{"formula": "W3S2Te2Se2", "sg": "#44", "xc": "r2SCAN+rVV10", "mean distance from Te to its 3 nearest neighbours [Å]": 2.712}
{"formula": "Sn6TeS8", "sg": "#8", "xc": "r2SCAN+rVV10", "mean distance from Te to its 3 nearest neighbours [Å]": 2.906, "mean distance from S to its 3 nearest neighbours [Å]": 2.679}
{"formula": "W2S2TeSe", "sg": "#44", "xc": "r2SCAN+D3(BJ)", "mean distance from Te to its 3 nearest neighbours [Å]": 2.698}
{"formula": "NbW2S3Te2Se", "sg": "#8", "xc": "r2SCAN+D3(BJ)", "mean distance from Te to its 3 nearest neighbours [Å]": 2.753, "mean distance from Se to its 3 nearest neighbours [Å]": 2.559}
{"formula": "Sc2In4TeS7", "sg": "#6", "xc": "r2SCAN+D3(BJ)", "mean distance from Te to its 3 nearest neighbours [Å]": 2.806, "mean distance from S to its 3 nearest neighbours [Å]": 2.554}
{"formula": "In2TeS4", "sg": "#12", "xc": "HSE06+D3", "mean distance from Te to its 3 nearest neighbours [Å]": 2.702, "mean distance from S to its 3 nearest neighbours [Å]": 2.560}
{"formula": "HfSn2S2Te4", "sg": "#8", "xc": "rev-vdW-DF2", "mean distance from Te to its 3 nearest neighbours [Å]": 3.008}